Compound, Space group, Theory, Result
TaPt2B, P-3m1, "PET-MAD, harmonic, on a structure that the potential relaxed and DFT didn't", "minimum optical mode frequency at Γ from a machine-learning force field (MLFF, imaginary modes negative) 21 cm^-1; ω_max(Γ) (MLIP, no LO-TO splitting) 730 cm^-1; MLIP-predicted frequency of the softest cell-doubling mode (negative for an unstable mode) 11 cm^-1; largest imaginary phonon frequency from a machine-learning potential (given as negative, 0 if none) 0 cm^-1; phonon ω_max (MLIP) 730 cm^-1; average phonon frequency from a machine-learning interatomic potential 236 cm^-1"
YSbSe4, "Pmn21, no. 31", "PET-MAD, harmonic, on a structure that the potential relaxed and DFT didn't", "minimum optical mode frequency at Γ from a machine-learning force field (MLFF, imaginary modes negative) 26 cm^-1; ω_max(Γ) (MLIP, no LO-TO splitting) 278 cm^-1; MLIP-predicted frequency of the softest cell-doubling mode (negative for an unstable mode) 17 cm^-1; largest imaginary phonon frequency from a machine-learning potential (given as negative, 0 if none) 0 cm^-1; phonon ω_max (MLIP) 284 cm^-1; average phonon frequency from a machine-learning interatomic potential 124 cm^-1"
SrLa2ZnO5, P21/c, "a learned potential, harmonic, on a structure that the potential relaxed and DFT didn't", "minimum optical mode frequency at Γ from a machine-learning force field (MLFF, imaginary modes negative) 50 cm^-1; ω_max(Γ) (MLIP, no LO-TO splitting) 636 cm^-1; MLIP-predicted frequency of the softest cell-doubling mode (negative for an unstable mode) 38 cm^-1; largest imaginary phonon frequency from a machine-learning potential (given as negative, 0 if none) 0 cm^-1; phonon ω_max (MLIP) 638 cm^-1; average phonon frequency from a machine-learning interatomic potential 271 cm^-1"
MoIrAl3, "Pnma, no. 62", "PET-OMat, harmonic, on a structure that the potential relaxed and DFT didn't", "minimum optical mode frequency at Γ from a machine-learning force field (MLFF, imaginary modes negative) 54 cm^-1; ω_max(Γ) (MLIP, no LO-TO splitting) 388 cm^-1; MLIP-predicted frequency of the softest cell-doubling mode (negative for an unstable mode) 31 cm^-1; largest imaginary phonon frequency from a machine-learning potential (given as negative, 0 if none) 0 cm^-1; phonon ω_max (MLIP) 401 cm^-1; average phonon frequency from a machine-learning interatomic potential 229 cm^-1"
BiAuSc2O6, "Cm, no. 8", "PET-MAD, harmonic, on a structure that the potential relaxed and DFT didn't", "minimum optical mode frequency at Γ from a machine-learning force field (MLFF, imaginary modes negative) 29 cm^-1; ω_max(Γ) (MLIP, no LO-TO splitting) 674 cm^-1; MLIP-predicted frequency of the softest cell-doubling mode (negative for an unstable mode) 29 cm^-1; largest imaginary phonon frequency from a machine-learning potential (given as negative, 0 if none) 0 cm^-1; phonon ω_max (MLIP) 707 cm^-1; average phonon frequency from a machine-learning interatomic potential 322 cm^-1"
LaAg3Sb2, "P4/nmm, no. 129", "PET-MAD, harmonic, on a structure that the potential relaxed and DFT didn't", "minimum optical mode frequency at Γ from a machine-learning force field (MLFF, imaginary modes negative) 7 cm^-1; ω_max(Γ) (MLIP, no LO-TO splitting) 153 cm^-1; MLIP-predicted frequency of the softest cell-doubling mode (negative for an unstable mode) 3 cm^-1; largest imaginary phonon frequency from a machine-learning potential (given as negative, 0 if none) 0 cm^-1; phonon ω_max (MLIP) 157 cm^-1; average phonon frequency from a machine-learning interatomic potential 95 cm^-1"
GeSb2Se6, "P-1, no. 2", "PET-MAD, harmonic, on a structure that the potential relaxed and DFT didn't", "minimum optical mode frequency at Γ from a machine-learning force field (MLFF, imaginary modes negative) 19 cm^-1; ω_max(Γ) (MLIP, no LO-TO splitting) 284 cm^-1; MLIP-predicted frequency of the softest cell-doubling mode (negative for an unstable mode) 8 cm^-1; largest imaginary phonon frequency from a machine-learning potential (given as negative, 0 if none) 0 cm^-1; phonon ω_max (MLIP) 285 cm^-1; average phonon frequency from a machine-learning interatomic potential 126 cm^-1"
Ba2Sc2Te5, "Pnma, no. 62", "PET-MAD, harmonic, on a structure that the potential relaxed and DFT didn't", "minimum optical mode frequency at Γ from a machine-learning force field (MLFF, imaginary modes negative) 27 cm^-1; ω_max(Γ) (MLIP, no LO-TO splitting) 255 cm^-1; MLIP-predicted frequency of the softest cell-doubling mode (negative for an unstable mode) 16 cm^-1; largest imaginary phonon frequency from a machine-learning potential (given as negative, 0 if none) 0 cm^-1; phonon ω_max (MLIP) 255 cm^-1; average phonon frequency from a machine-learning interatomic potential 106 cm^-1"
GaGeBi2, "Pm, no. 6", "PET-MAD, harmonic, on a structure that the potential relaxed and DFT didn't", "minimum optical mode frequency at Γ from a machine-learning force field (MLFF, imaginary modes negative) -5 cm^-1; ω_max(Γ) (MLIP, no LO-TO splitting) 293 cm^-1; MLIP-predicted frequency of the softest cell-doubling mode (negative for an unstable mode) -5 cm^-1; phonon ω_max (MLIP) 293 cm^-1"
YAg2ScO4, "Pbcm, no. 57", "PET-MAD, harmonic, on a structure that the potential relaxed and DFT didn't", "minimum optical mode frequency at Γ from a machine-learning force field (MLFF, imaginary modes negative) 32 cm^-1; ω_max(Γ) (MLIP, no LO-TO splitting) 666 cm^-1; MLIP-predicted frequency of the softest cell-doubling mode (negative for an unstable mode) 19 cm^-1; largest imaginary phonon frequency from a machine-learning potential (given as negative, 0 if none) 0 cm^-1; phonon ω_max (MLIP) 666 cm^-1; average phonon frequency from a machine-learning interatomic potential 295 cm^-1"
WNiCu2, "Pmm2, no. 25", "a learned potential, harmonic, on a structure that the potential relaxed and DFT didn't", "minimum optical mode frequency at Γ from a machine-learning force field (MLFF, imaginary modes negative) 11 cm^-1; ω_max(Γ) (MLIP, no LO-TO splitting) 286 cm^-1; MLIP-predicted frequency of the softest cell-doubling mode (negative for an unstable mode) 5 cm^-1; largest imaginary phonon frequency from a machine-learning potential (given as negative, 0 if none) 0 cm^-1; phonon ω_max (MLIP) 295 cm^-1; average phonon frequency from a machine-learning interatomic potential 171 cm^-1"
ZrZnBi2, "P2/m, no. 10", "PET-MAD, harmonic, on a structure that the potential relaxed and DFT didn't", "minimum optical mode frequency at Γ from a machine-learning force field (MLFF, imaginary modes negative) 5 cm^-1; ω_max(Γ) (MLIP, no LO-TO splitting) 237 cm^-1; MLIP-predicted frequency of the softest cell-doubling mode (negative for an unstable mode) -36 cm^-1; largest imaginary phonon frequency from a machine-learning potential (given as negative, 0 if none) -36 cm^-1; phonon ω_max (MLIP) 241 cm^-1"